Computed values

monoclinic MgCd4S5 [#8], phosphorus atom occupying a sulfur lattice site (P_S) (site 2 of 5), 1 in 15 / GAM (remark: doubtful) / net spin magnetic moment per cell 1 μ_B
K2SnSeTe [P21/m] / DFT (PBEsol) / V/N 38.3 Å^3/atom
orthorhombic TaNiP [#62] / HISS / theoretical band-gap energy 0.00 eV
trigonal GaAlPSb [#156], neutral aluminum-on-gallium antisite (Al_Ga) (site 3 of 3), 48-atom cell, from the pure elements / DFT-LDA (remark: doubtful: it includes the strain energy of another functional's geometry) / ΔEf -0.12 eV
monoclinic W2Co3Pt4 [#12] / HSE12 / density of states N(E) averaged over approximately EF ± 0.4 eV 0.317 states/eV per atom / spin polarization ratio near the Fermi energy 11.64 % / highest spin magnetic moment among all atomic sites 2.404 μ_B
trigonal NbGaF6 [#149], neutral interstitial gallium (Ga_i), 24-atom cell, from the pure elements / r2SCAN meta-GGA (remark: doubtful: it includes the strain energy of another functional's geometry) / ΔEf 0.98 eV
trigonal Cd5ZnSe2Te4 [#156], neutral cadmium-on-zinc antisite (Cd_Zn), 48-atom cell / HSE06 hybrid DFT / average outward displacement of the defect's nearest neighbors 0.122 Å / greatest distance moved by any host atom 0.158 Å
orthorhombic Ca3CdO2S2 [#25] / HSE06 hybrid DFT / mean nearest-neighbour (NN) separation for cadmium 2.244 Å
tetragonal ZrIr2Cu [#123], gold atom occupying an iridium lattice site (Au_Ir), 25% Au / DFT (PBEsol) / density of states N(E) averaged over approximately EF ± 0.4 eV 0.294 states/eV per atom
IrCo2NiGa4 [R-3m], (11-20) surface, 6.2 Å film / r2SCAN meta-GGA / density of states N(E) averaged over approximately EF ± 0.2 eV 0.451 states/eV per atom / spin polarization ratio near the Fermi energy -17.36 % / highest spin magnetic moment among all atomic sites 1.371 μ_B
SnTe5 [P2/m], (100) surface, 5.5 Å film / r2SCAN meta-GGA / IP 5.71 eV
Hf6NbC4N3 [Cm], neutral N vacancy (site 2 of 3), 42-atom cell / HSE06 hybrid DFT / density of states N(E) averaged over approximately EF ± 0.4 eV 0.158 states/eV per atom
Pb3SeTe2 [Pmmn] / PET-OMAD-S (machine-learned potential) / V/N 31.8 Å^3/atom
monoclinic Ag3O4 (silver(II,III) oxide) [#14], (010) surface plane, 13.8 Å film / r2SCAN meta-GGA / surface energy per unit area 1.12 J/m2
GeSi4C4Sn [Cm] / HSE06 hybrid DFT / density of states N(E) averaged over approximately EF ± 0.4 eV 0.081 states/eV per atom
(110) cubic HfPdCuGa surface [#216], 8.8 Å film / DFT-LDA / E_vac − EF 4.35 eV
BaIrPtGa2 [P4/nmm], (100) surface, 6.6 Å film / r2SCAN meta-GGA (remark: doubtful) / density of states N(E) averaged over approximately EF ± 0.2 eV 0.432 states/eV per atom
chalcopyrite copper indium sulfide, thallium atom occupying an indium lattice site (Tl_In), 25% Tl / r²SCAN+D4 / theoretical occupied-unoccupied gap 0.000 eV
(10-11) trigonal Fr2BiF6 surface [#164], 7.6 Å film / HSE06 hybrid DFT (remark: doubtful: the average over energy may be far from the value at the Fermi level itself, and can even change the other way) / density of states N(E) averaged over approximately EF ± 0.2 eV 0.544 states/eV per atom
trigonal InSiTe3 [#162], atomically thin sheet, 1 layer / r²SCAN+D3(BJ) / IP 5.48 eV
cubic MnPd7 [#225], silver atom occupying a palladium lattice site (Ag_Pd) (next to 12 Pd), 1 in 28 / r2SCAN meta-GGA (remark: not the ground state) / density of states N(E) averaged over approximately EF ± 0.4 eV 0.899 states/eV per atom / spin polarization ratio near the Fermi energy -26.67 % / net spin magnetic moment per cell 26.62 μ_B / highest spin magnetic moment among all atomic sites 4.216 μ_B
rhombohedral Sn3PtS7Te [#160], chromium atom occupying a platinum lattice site (Cr_Pt), 1 in 4 / HSE06 hybrid DFT / theoretical largest gap near EF 0.717 eV / theoretical occupied-unoccupied gap 0.000 eV / net spin magnetic moment per cell 2 μ_B / highest spin magnetic moment among all atomic sites 2.980 μ_B
Ba2Au4AgZn3 [C222], Li substituting for Zn (4-fold site), 1 in 9 / r2SCAN meta-GGA / density of states N(E) averaged over approximately EF ± 0.4 eV 0.379 states/eV per atom
tetragonal VW2GeSi5 [#107], molybdenum atom occupying a vanadium lattice site (Mo_V), 1 in 4 / HSE06 hybrid DFT / density of states N(E) averaged over approximately EF ± 0.4 eV 0.195 states/eV per atom